First-principles data

| Formula | Symmetry | System | Functional | Shortest B-Si distance [Å] | Distance of B from the nearest ideal Si site (an occupied one) [Å] | Distance of B from the nearest vacated Ta site [Å] |
|---|---|---|---|---|---|---|
| tantalum disilicide (TaSi<sub>2</sub>) | P6<sub>2</sub>22, #180 | B bound to the Ta vacancy, B coordinated by 4 Si | r2SCAN meta-GGA | 1.98 | 1.65 | 2.7 |